Computed values

monoclinic hafnium oxide [P2₁/c], Hg substitutional on Hf (HgHf), charge -3, spin 1/2, about C1 symmetry, nucleus: Hg with 6 O at 2.28 to 2.59 Å, part of the defect and with the most spin | DD-PBE0 on HSE06 geometries (remark: this charge is never the stable one) | spin density integrated over the atom's Voronoi cell 0.450 electrons